Computed values

MS1 predicts that LaO2 (Fm-3m, No. 225) (remark: doubtful: a missing or small moment may come from starting with too little spin, or none) has a density of states within about 0.2 eV of the Fermi level of 1.917 states/eV per atom, a mean Fermi velocity of 1.608 10⁵ m/s and an energy relative to the C2/m structure of 386.0 meV/atom.